r2SCAN meta-GGA run on CrPd₉Ag₂ (P4/mmm), substitutional iron on the chromium site, 1 out of 4 (remark: not the ground state; doubtful) finished: net magnetic moment of the simulation cell (spin only) = 16.34 Bohr magnetons
r2SCAN+rVV10 run on ordered AgGaS₁.₅Te₀.₅ (C2), substitutional lead on the gallium site, 1 out of 8 finished: net magnetic moment of the simulation cell (spin only) = 1 Bohr magnetons, largest atomic spin magnetic moment = 0.155 Bohr magnetons
GGA-PBEsol run on Sr₃AuIn₃Ge₂ (P31m), neutral indium-on-germanium antisite defect, periodic cell with 27 atoms finished: average outward breathing displacement of the defect's nearest neighbours = 0.050 Å, maximum atomic displacement in the host lattice = 0.067 Å
r2SCAN+D3(BJ) run on Sb₄Te₃ (R3̄m), substitutional selenium on the tellurium site (3-fold site), 1 out of 12 finished: energy of substitution = -0.15 eV
PET-OMat-S (machine-learned potential) run on CoNi₂Cu₂Al₅ (P4mm) finished: atomic volume = 12.4 Å^3/atom
r2SCAN+SOC run on (112̄0)-oriented Cd₂HgSSe₂ surface (P3m1), 6.4 Å thick layer (remark: doubtful: it includes the strain energy of another functional's geometry) finished: surface formation energy = 0.35 J m⁻²
HISS run on Ti₂Ni₃CuAl₂ (P3m1), substitutional palladium on the nickel site (next to 3 Al, 1 Cu, 3 Ni and 4 Ti), 1 out of 12 finished: DOS within ~0.4 eV of E_F = 0.334 states/eV per atom
GGA-PBEsol run on ordered Cd₀.₅Zn₀.₅S₀.₃₇₅Se₀.₆₂₅ (P3m1) finished: bulk modulus B_0 = 60 GPa
TM run on Zr₅Co₂Ga (I4/mcm) finished: DOS within ~0.4 eV of E_F = 1.126 states/eV per atom
r2SCAN meta-GGA run on Co₃Si (P6₃/mmc), substitutional palladium on the silicon site, 1 out of 6 (remark: doubtful: the cells may be in different spin or electronic states, so their differences needn't come from the stated change) finished: DOS within ~0.4 eV of E_F = 0.890 states/eV per atom, net magnetic moment of the simulation cell (spin only) = 26.8 Bohr magnetons
GGA-PBEsol run on HfTiSi, thin (101)-oriented layer, ~10 Å thick, indexed on the ordered crystal's axes, outermost Ti replaced by Ta finished: calculated band gap = 0.00 eV
HISS run on (001)-oriented KGaSe₂ surface (C2/c), 5.4 Å thick layer finished: calculated smallest valence-to-conduction band gap at the same k-point = 3.869 eV
r2SCAN meta-GGA run on La₂Ni₂O₅ (C2/c), substitutional phosphorus on the oxygen site (4-fold site), 1 out of 20 finished: calculated largest spacing between adjacent energy levels near the Fermi level = 0.487 eV, calculated E_LUMO − E_HOMO = 0.487 eV
revTPSS run on NiAl₈ (I4/mmm), substitutional tin on the aluminum site (next to 11 Al and 1 Ni), 1 out of 24 (remark: doubtful: it includes the strain energy of another functional's geometry) finished: energy of substitution = 0.63 eV
HSE06 hybrid DFT run on (100)-oriented BaMgPtGe₂ surface (I4̄m2), 4.4 Å thick layer finished: E_vac − E_F = 2.68 eV
HSE06 hybrid DFT run on Zr4ZnInC2 (P-6m2), Cd substituting for Zn, 1 in 4 finished: DOS within ~0.4 eV of E_F = 0.409 states/eV per atom
GGA-PBEsol run on (110)-oriented TaRh₂Ga surface (P4/mmm), 6.1 Å thick layer finished: E_vac − E_F = 4.58 eV
HSE06 hybrid DFT run on Ge₂Si₅ (C2/m), substitutional aluminum on the silicon site (site 3 of 5), 1 out of 30 finished: calculated largest spacing between adjacent energy levels near the Fermi level = 0.951 eV, calculated E_LUMO − E_HOMO = 0.000 eV
r2SCAN meta-GGA run on copper germanium sulfide (Imm2), substitutional molybdenum on the copper site, 1 out of 10 finished: unit-cell edge length a = 3.850 Å, cell length b = 11.16 Å, c-axis lattice parameter = 5.230 Å, average of the 4 shortest interatomic distances from the doping site = 2.288 Å, relative change in mean atomic volume = 2.296 %
HSE06 hybrid DFT run on ScNiAlO₄ (Imma), neutral oxygen monovacancy (4-fold site), relative to the pure elements, supercell of 28 atoms (remark: not the ground state; doubtful: it includes the strain energy of another functional's geometry) finished: E_f = 6.32 eV
HSE06 hybrid DFT run on (100)-oriented IrSnSe surface (P2₁/c), 11.8 Å thick layer (remark: doubtful: it includes the strain energy of another functional's geometry) finished: surface formation energy = 1.18 J m⁻²
HSE06 hybrid DFT run on MnRhCoGa (F-43m), (110) surface, 4.1 Å film finished: calculated band gap = 0.00 eV
r2SCAN meta-GGA run on Rh₂In₂Sn, thin (101̄0)-oriented layer, ~8 Å thick, indexed on the ordered crystal's axes, outermost In replaced by Pb finished: E_vac − E_F = 4.19 eV
r2SCAN meta-GGA run on (101̄0)-oriented K₂Mg₂Si₂O₇ surface (P3̄1m), 13.2 Å thick layer finished: ionisation energy = 4.29 eV
DFT-LDA run on Fe₃SnC (Pm3̄m), substitutional indium on the tin site, 1 out of 8 (remark: doubtful) finished: net magnetic moment of the simulation cell (spin only) = 0.000 Bohr magnetons
MACE-MPA-0 (machine-learned potential) run on Sc₃ZnO (Pm3̄m), neutral scandium-on-zinc antisite defect, relative to the pure elements, supercell of 40 atoms finished: E_f = 1.95 eV
HSE06 hybrid DFT run on (010)-oriented Mg₂HgSe₃ surface (Cc), 19.1 Å thick layer finished: calculated band gap = 2.38 eV
r2SCAN meta-GGA run on LaRh2GaGe (I4mm), Zn substituting for Ga, 1 in 5 finished: DOS within ~0.4 eV of E_F = 0.480 states/eV per atom
PET-OMAD-S+D3(BJ) (machine-learned potential) run on Al3GaTe10 (P1) finished: bulk modulus B_0 = 30 GPa
r2SCAN meta-GGA run on (112̄0)-oriented LaY₂ScIn₄ surface (R3̄m), 13.1 Å thick layer finished: surface formation energy = 0.89 J m⁻²
HISS run on Nb2CoNi3 (P63/mmc), (10-10) surface, 12.3 Å film (remark: doubtful: it includes the strain energy of another functional's geometry) finished: surface formation energy = 2.34 J m⁻²
GGA-PBEsol run on W₅Ag₂ (C2/m) finished: DOS within ~0.2 eV of E_F = 0.514 states/eV per atom